We ran HSE06 hybrid DFT on the (0001) surface of CmCl3 (P63/m) (10.3 Å film) and found that its ionization energy is 7.6 eV.

We ran HISS on the (100) surface of LiInS2 (Pna21) (13.8 Å film) and found that its ionization energy is 7.0 eV.

We ran r2SCAN meta-GGA on the (100) facet of Si$_{2}$GeSn (Fmm2, orthorhombic) (12.1 Å layer with hydrogen surface passivation) and found that its ionization energy is 4.6 eV.

When an ultrathin sheet of Bi$_{2}$Sb$_{2}$S$_{3}$Te$_{3}$ (Pm, monoclinic) (2-layer) is calculated with PBEsol+D3(BJ), the ionization energy is 5.2 eV.

When the (11-20) facet of Bi$_{2}$SrLi$_{4}$ (R-3m, rhombohedral) (film thickness 11.9 Å) is calculated with r2SCAN meta-GGA, the ionization energy is 4.0 eV.

When the (110) facet of BiIrTh (F-43m, cubic) (film thickness 4.8 Å) is calculated with HISS, the ionization energy is 3.7 eV.

We ran DFT-LDA on an ultrathin sheet of SnTeS$_{4}$ (Pmn2$_{1}$, orthorhombic) (3-layer) and found that its ionization energy is 5.9 eV.

When a (100) slab of NbNaK$_{2}$Se$_{4}$ (~12 Å thick, indexed on the ordered crystal's axes, outermost Se replaced by Te) is calculated with HSE06 hybrid DFT, the ionization energy is 6.1 eV.

When the (100) facet of InBa$_{2}$O$_{3}$Cl (P4/nmm, tetragonal) (film thickness 4.2 Å) is calculated with HISS, the ionization energy is 6.4 eV.

When the (001) surface of α-NaVO3 (C2/c) (11.1 Å film) is calculated with DFT (PBEsol), the ionization energy is 6.9 eV.

We ran r²SCAN+D4 on the (010) facet of AlGa$_{2}$B$_{2}$P$_{5}$ (Cm, monoclinic) (film thickness 7.1 Å) and found that its ionization energy is 5.6 eV.

We ran HSE06 hybrid DFT on the (11-20) facet of AlZnAsSe (R3m, rhombohedral) (film thickness 4.0 Å) and found that its ionization energy is 6.3 eV.

When the (001) facet of stannous sulfide (SnS) (P4/nmm, tetragonal) (film thickness 17.2 Å) is calculated with MVS, the ionization energy is 4.6 eV. Experimentally, SnS (Pnma) has an ionisation energy of 4.71 eV (single crystal, 300 K, XPS).

When the (100) facet of AlInBP$_{3}$ (Pmn2$_{1}$, orthorhombic) (film thickness 11.1 Å) is calculated with r2SCAN meta-GGA, the ionization energy is 5.5 eV.

We ran DFT (PBEsol) on the (010) surface of BaVSn2F8 (P-1) (11.0 Å film) and found that its ionization energy is 2.8 eV.

When the (010) facet of MgCa$_{2}$S$_{3}$ (Immm, orthorhombic) (film thickness 13.8 Å) is calculated with HISS, the ionization energy is 5.9 eV.

We ran DFT (PBEsol) on the (11-20) surface of CsScS2 (R3m) (9.6 Å film) and found that its ionization energy is 3.9 eV.

We ran N12-SX on an ultrathin sheet of SnAt$_{2}$ (P6$_{3}$mc, hexagonal) (3-layer) and found that its ionization energy is 5.3 eV.

When a sheet of CaS2O6 (R3) (2 layers) is calculated with HISS, the ionization energy is 9.9 eV.

When the (100) surface of Li2BaAs2 (I4/mmm) (9.0 Å film) is calculated with DFT (PBEsol), the ionization energy is 2.8 eV.

We ran HISS on the (010) facet of Zn$_{2}$Mg$_{2}$Se$_{3}$Te (Cm, monoclinic) (film thickness 6.3 Å) and found that its ionization energy is 6.6 eV.

We ran r2SCAN meta-GGA on the point defect $\mathrm{V_{Hf}}^{0}$ in a sheet of HfSeHBr (36 atoms/cell) (remark: doubtful) and found that its ionization energy is 6.6 eV.

When the (100) facet of Sc$_{2}$S$_{2}$Se (Immm, orthorhombic) (film thickness 11.1 Å) is calculated with rev-vdW-DF2, the ionization energy is 5.3 eV.

We ran HSE06 hybrid DFT on the (001) surface of BiF2Cl (Cmcm) (10.8 Å film) and found that its ionization energy is 8.8 eV.